Q: What does DFT-r2SCAN give for an O atom (bonded to 2 In and 1 Ga; 2.53 Å from the defect) at interstitial H (charge -1; as a hydroxyl; nearest metals Ga at 2.3 Å, Ga at 2.5 Å, In at 2.7 Å, In at 2.9 Å and Ga at 2.9 Å) in a-InGaZnO₄ (cooling rate 3 K/ps) (remark: not checked against measurements; a learned potential made the glass; it may ionize in a larger cell; metals trap two of the electrons, and in HSE06 such forms are almost never as stable as charge +1; includes a lasting rearrangement of the glass; without the cell's charged background, about 0.2 eV higher per unit of positive charge; with the core hole its sign may differ)?
A: The initial-state O 1s binding-energy shift (relative to its element's mean in the defect-free film) is -0.18 eV and the initial-state O 1s binding-energy shift (relative to the same atom without the defect) is -0.08 eV.